DFT results

trirutile-type lithium hexafluoromolybdate(IV) by r2SCAN+U -> effective density of states at the valence band edge at 300 K 3.2e+20 per cm³, E(VB) − E(VB−1) in the spin channel of the valence-band maximum 0.00 eV, E_VBM − E_VBM(opposite spin) 2.72 eV